tetragonal ZrLaRbO4 in No. 113 | r²SCAN | ⟨γ⟩_Wulff: 0.44 J/m2 | dominant facet family's share of the equilibrium crystal shape (ECS) area: 69 % | flatness of the minimum-surface-energy crystal shape: 4.22 | elongation of the crystal's equilibrium form: 1 | equilibrium crystal shape (ECS) sphericity Ψ: 0.65 | ΔE_f (5 nm particle): -3.225 eV per atom
Ni5Cu10BN in P3m1 | r²SCAN | ⟨γ⟩_Wulff: 0.56 J/m2 | dominant facet family's share of the equilibrium crystal shape (ECS) area: 80 % | flatness of the minimum-surface-energy crystal shape: 7.6 | elongation of the crystal's equilibrium form: 1 | equilibrium crystal shape (ECS) sphericity Ψ: 0.50 | ΔE_f (5 nm particle): 0.014 eV per atom
tetragonal Zr4N5 in No. 87 | r²SCAN | ⟨γ⟩_Wulff: 1.27 J/m2 | dominant facet family's share of the equilibrium crystal shape (ECS) area: 59 % | flatness of the minimum-surface-energy crystal shape: 1 | elongation of the crystal's equilibrium form: 1.04 | equilibrium crystal shape (ECS) sphericity Ψ: 0.84 | ΔE_f (5 nm particle): -1.640 eV per atom
orthorhombic V2AlO4 in No. 74 | r²SCAN | ⟨γ⟩_Wulff: 1.88 J/m2 | dominant facet family's share of the equilibrium crystal shape (ECS) area: 21 % | flatness of the minimum-surface-energy crystal shape: 1.07 | elongation of the crystal's equilibrium form: 1.08 | equilibrium crystal shape (ECS) sphericity Ψ: 0.95 | ΔE_f (5 nm particle): -2.666 eV per atom